Calculated properties

rev-vdW-DF2 gives ZrTeS4 (space group #10) a volume per atom of 23.6 Å^3/atom.